DFT results

* C2/c SrGeO3(10-1) on P42/mnm TiO2(110): r2SCAN+rVV10 work per unit area to separate the interface into two free surfaces 0.90 J/m², shortest interfacial contact distance 1.87 angstrom, potential step due to the interface dipole -1.05 eV